First-principles data

formula	symmetry	case	functional	remark	result
LiVTe2	P6_3/mmc, No. 194	+1% biaxial strain in the (0001) plane	MS2	-	energy relative to the unstrained cell 1.398 meV/atom; mean in-plane stress, positive in tension 1.143 GPa
BeSe	P-3m1	-	MACE-MPA-0+D3(BJ) (machine-learned potential)	-	volume 18.5 Å³ per atom
ordered SrMg0.5Zn0.5	P4/mmm, No. 123	+1.12% shear strain between [100] and [001]	MN15-L	-	density of states within about 0.2 eV of the Fermi level 0.862 states/eV per atom; mean Fermi velocity 3.952 10⁵ m/s
K2BiRuO6	Fm-3m, No. 225	-	SevenNet-0 (machine-learned potential)	-	shear modulus (Hill average) 50.08 GPa; Young's modulus (Hill average) 127.7 GPa; elastic constant C11 196.8 GPa; elastic constant C12 43.57 GPa; elastic constant C44 37.44 GPa; Poisson's ratio (Hill average) 0.275
TiIr7	Fm-3m, No. 225	-	SevenNet-l3i5 (machine-learned potential)	without LO-TO splitting	highest zone-center phonon frequency 191 cm⁻¹
CoCuAl2	P4/mmm	-	LAK	-	net magnetic moment 0.29 μB per atom
Sr2AuN	R-3m, No. 166	-	EV93	doubtful	hole mass (harmonic mean over directions) 1.759 m_e
silver tetrachlorogallate (AgGaCl4)	I-4, No. 82	-	MACE-MPA-0 (machine-learned potential)	-	formation energy -1.08 eV per atom
ordered Mg0.5Zn0.5Se	P-4m2, No. 115	3 + 3 superlattice	DFT-PBEsol	-	volume 24.2 Å³ per atom
ordered Al0.25In0.75P	P-43m, No. 215	-2% uniaxial strain along [111]	DFT-PBEsol	doubtful	mean electronic relative permittivity 10.24; long-wavelength refractive index (mean over directions) 3.200
ScNb2Mn3	P4/mmm, No. 123	at 4 GPa	MACE-MPA-0 (machine-learned potential)	-	lowest optical phonon at the zone centre (negative if imaginary) 90.15 cm⁻¹
KAgAcScSe4	P2/m, No. 10	-	DFT (r2SCAN)	-	formation energy -1.61 eV per atom